DFT results

Pb₄S₂Se₃Sn₂Te in Cm; HSE06 hybrid DFT; energy relative to the composition-weighted average of Pb₂SnSTe₂ and Pb₂SnSSe₂ in their P3m1 forms 7.784 meV/atom
Pb₂SSeSnTe in Cm; HSE03 (remark: doubtful: it includes the strain energy of another functional's geometry); energy relative to the composition-weighted average of Pb₂SnSTe₂ and Pb₂SnSSe₂ in their P3m1 forms 11.34 meV/atom